1. La₂Au₄Ag₃(0 0 1) surface [Fmmm], 7.2 Å film: r2SCAN+SOC (remark: doubtful: it includes the strain energy of another functional's geometry) surface formation energy 0.88 J m-2
2. NbCo₂Al₃(1 1 0) surface [P4/mmm], 4.0 Å film: HSE (remark: doubtful: it includes the strain energy of another functional's geometry) surface formation energy 2.24 J m-2
3. RhPt₅(1 1 0) surface [P4/mmm], 3.9 Å film: r2SCAN+SOC (remark: doubtful: it includes the strain energy of another functional's geometry) surface formation energy 2.14 J m-2
4. beta-HCoO₂(112̄0) surface, 11.4 Å film: GGA-PBEsol (remark: doubtful) surface formation energy 1.86 J m-2
5. Pt₃Pd₂Zn₄(112̄0) surface [P3̄m1], 4.3 Å film: r²SCAN surface formation energy 1.47 J m-2
6. Y₂ScZn(1 1 0) surface [P4mm], 7.3 Å film: WC (remark: doubtful: it includes the strain energy of another functional's geometry) surface formation energy 1.25 J m-2
7. Y3ZnAl2 [P-3m1], (10-10) surface, 4.4 Å film: MACE-MPA-0 (machine-learned potential) surface formation energy 1.14 J m-2
8. FeCo₅Al₆(0 1 0) surface [Cmmm], 12.0 Å film: r²SCAN surface formation energy 2.62 J m-2
9. MgPb₂Se₃(101̄0) surface [P3̄m1], 7.2 Å film: r²SCAN surface formation energy 0.43 J m-2
10. NiAu2Zn2 [C2/m], (001) surface, 15.9 Å film: LDA (remark: doubtful: it includes the strain energy of another functional's geometry) surface formation energy 1.49 J m-2
11. LaZnSi(112̄0) surface [P6₃/mmc], 6.3 Å film: HSE (remark: doubtful: it includes the strain energy of another functional's geometry) surface formation energy 1.33 J m-2
12. Zr3Pd2In [P4/mmm], (110) surface, 4.4 Å film: GGA-PBEsol surface formation energy 1.55 J m-2
13. Y₂AgSe(1 1 0) surface [Cmcm], 11.7 Å film: r2SCAN+SOC (remark: doubtful: it includes the strain energy of another functional's geometry) surface formation energy 1.18 J m-2
14. ScZrAl(1 1 0) surface [I4mm], 11.1 Å film: HSE (remark: doubtful: it includes the strain energy of another functional's geometry) surface formation energy 1.57 J m-2
15. scheelite GdNbO₄(0 0 1) surface, 11.0 Å film: GGA-PBEsol surface formation energy 0.87 J m-2
16. Y₃Ru₂Zn(1 1 0) surface [P4/mmm], 7.2 Å film: GGA-PBEsol surface formation energy 1.50 J m-2